Calculated properties

GFN1-xTB (tight binding) run on ω-Ti, -0.5% (0001) biaxial strain (remark: without LO-TO splitting) finished: highest phonon wavenumber at q = 0 (without LO–TO splitting) = 288 cm⁻¹